Calculated properties

Formula & Symmetry & System & Method & H2 adsorption energy ΔE_ads in the molecular state from r2SCAN [eV] \\
\hline
α-ZrSi & Pnma & (210) surface & DFT-r2SCAN & -0.34 \\
(310) MgEr2Se4 surface & #227 & - & DFT-r2SCAN & -0.23 \\
güggenite (MgCu2O3) & - & (110) slab & DFT-r2SCAN & -0.11 \\
(10-10) InY3N2 surface & #194 & - & DFT-r2SCAN & -0.10 \\